{"compound": "the reaction CH3C(C)C(CH3)CO* → CH2C(C)C(CH3)CO* + H* on Ru(10-15)", "method": "rev-vdW-DF2", "remark": "this method missed its lab check", "forward activation barrier from the adsorbed reactant [eV]": 0.11}
{"compound": "gas-phase electron-impact dissociative ionization TiF4(OH2) + e⁻ → F⁺ + TiF3(OH2) + 2e⁻", "method": "r²SCAN-D4//ωB97X-D3(BJ)", "remark": "not checked against measurements", "thermodynamic threshold energy at 0 K [eV]": 23.42}